Calculations on C<sub>22</sub>H<sub>18</sub>CdN<sub>8</sub>O<sub>8</sub> (space group P-1) with r2SCAN+rVV10 yield a hole mass 17° off the c-axis of 7.2 m_e and a valence-band hole effective mass at an angle of 23° to a of 12 m_e.